Simulation summary

[r2SCAN with semicore states] amorphous InGaZnO4 quenched at 3 K/ps, Ga atom (bonded to 4 O at 1.80 to 1.90 Å), melt-quench model no. 7, without defects (remark: such values missed their lab check; a learned potential made the glass): gallium-71 quadrupolar coupling C_Q = 20.1 MHz